Calculated properties

[a mean-field microkinetic model on optB88-vdW//rev-vdW-DF2 (worse than guessing on published processes)] AB-type thermal ALD process for Ru on Ru(10-11) (A = Ru(acac)2(CO)₂, B = N₂H₄), doses: 10 Pa for 2 s then 100 Pa for 10 s, with 5 s purges, acac: acetylacetonate (remark: this model missed its lab check; the precursor already loosens a ligand as it lands; the model has no sink for the precursor's carbon, so any that stays limits growth; no sign that the precursor is stable): atomic layer deposition window, upper temperature (scanned 50–400 °C) = 400 °C
[a mean-field microkinetic model on rev-vdW-DF2 (worse than guessing on published processes)] Ni(111) substrate under thermal ALD of Ni (Ni(dmap)2 dose, then H₂O), doses: 10 Pa for 2 s then 100 Pa for 10 s, with 5 s purges, dmap: 1-dimethylamino-2-propoxide (remark: this model missed its lab check; may miss an oxide, with no Hubbard U; the model has no sink for the precursor's carbon, so any that stays limits growth; no sign that the precursor is stable; rests on which adsorbates are assumed to crowd each other; the precursor may go on decomposing, so the real window may end far lower; the film may be impure): atomic layer deposition window, upper temperature (scanned 50–400 °C) = 300 °C
[a mean-field microkinetic model on rev-vdW-DF2 (worse than guessing on published processes)] thermal atomic layer deposition of iridium on Ir(100) from the CpIr(CO)₂ precursor and N₂H₄ co-reactant, doses: 10 Pa for 2 s then 100 Pa for 10 s, with 5 s purges (remark: this model missed its lab check; the precursor already loosens a ligand as it lands; the model has no sink for the precursor's carbon, so any that stays limits growth; no sign that the precursor is stable; rests on which adsorbates are assumed to crowd each other; the precursor may go on decomposing, so the real window may end far lower; the film may be impure): atomic layer deposition window, upper temperature (scanned 50–400 °C) = 400 °C